Q: What does r²SCAN+rVV10 give for CaLa2MgN [P4/mmm, #123] (remark: metallic, and in good metals electrons carry most of the heat)?
A: The Pugh's ductility index (B/G) is 1.61, the longitudinal sound velocity is 4.74 km s⁻¹, the transverse acoustic velocity is 2.77 km s⁻¹, the Debye-averaged speed of sound is 3.07 km s⁻¹, the TD is 306 K and the κph,min is 0.64 W/(m K).

Task: estimate the r²SCAN+rVV10 result for Ca3Sb4 [Fdd2, #43].
Answer: (ρλ)_max (worst transport axis) 580 ×10⁻¹⁶ Ω m²

Q: What does r²SCAN+U give for Sr2TiWO6 [P-1, #2]?
A: The cell volume per atom is 12.4 Å³/atom.

Task: estimate the r²SCAN+rVV10 result for Tl4CeSe4 [C2/m].
Answer: conduction-band effective mass 47.00 m₀

Q: What does r²SCAN give for Li4BaCu3F12 [Im-3, #204]?
A: The shortest Cu–F distance is 1.90 Å, the shortest Li–F distance is 2.03 Å and the shortest Ba–F distance is 2.73 Å.

Q: What does r²SCAN+U give for MnAl2WO8 [Cmmm, #65]?
A: The maximum sphere-projected spin moment is 2.58 μ_B.

Task: estimate the r²SCAN shifted to the HSE06 gap result for SrPdO3 [P63mc, #186].
Answer: ordinary refractive index at 589 nm 2.30 and index of refraction for c-polarized light (589 nm) 2.63

Task: estimate the r²SCAN+U+rVV10 result for CsFe2PuCl8 [C2, #5].
Answer: conduction-band effective mass 33.00 m₀

Q: What does r²SCAN give for Ba6AgAu3 [P21/m]?
A: The D(EF) with spin-orbit interaction is 0.61 per eV per atom.

Q: What does r²SCAN shifted to the HSE06 gap give for BaInTaO5 [C2/c, #15]?
A: The index of refraction at 3° to the a-axis for a wavelength of 589 nm is 1.99, the refractive index nb at 589 nm is 2.01 and the refractive index approximately perpendicular to (001) at a wavelength of 589 nm is 2.02.

Q: What does r²SCAN give for LiPtAl2 [Fm-3m]?
A: The second-order elastic constant C11 is 180 GPa, the second-order elastic constant C12 is 115 GPa and the second-order elastic constant C44 is 114 GPa.

Q: What does r²SCAN give for U2RuC2 [I4/mmm, #139]?
A: The maximum sphere-projected spin moment is 0.88 μ_B.

Q: What does r²SCAN give for Ba4PtAg3 [Pmm2]?
A: The 400–700 nm absorption cross section per volume of a sphere in water in the small-particle limit is 28 μm²/μm³ and the 700–1350 nm absorption cross section per volume of a sphere in water in the small-particle limit is 9.7 μm²/μm³.

Task: estimate the r²SCAN result for Hf2Co [C2/m, #12].
Answer: shortest Hf–Co distance 2.51 Å

In experiments on MgCN2 (R-3m), the formation enthalpy is -61 kcal/mol (298 K).
Q: What does r²SCAN give for MgCN2 [Pnma, #62]?
A: The E_form is -0.72 eV/atom.

Task: estimate the r²SCAN+rVV10 result for Y4Te3Se4 [C2/m, #12].
Answer: b-axis hole mass mh,b 0.49 m₀, hole effective mass along a direction 14° from [101] 0.84 m₀ and hole effective mass along a direction 14° from [10−1] 1.1 m₀